1. one indium atom incorporated on the nickel sublattice of NiSi at 4.0 Å below the Ni/Si-terminated (111) face, indexed with b < a < c: rev-vdW-DF2 (remark: this method missed its lab check on pure metals; metastable, as a structure with a displaced host atom lies over 1 eV lower) substitution energy (In taken from gaseous InH3 minus 3/2 H2, Ni returned to ferromagnetic solid Ni) 1.44 eV
2. W in place of one Si atom in the top plane of the Mo/Si-terminated tetragonal MoSi2(110) surface: RPBE on rescaled rev-vdW-DF2 geometries (remark: the same calculation in rev-vdW-DF2 missed its lab check on pure metals) substitution energy (W taken from solid W, Si returned to solid Si) 1.03 eV, segregation energy (from the like site 4.5 Å deep, negative if this site is favored) -2.15 eV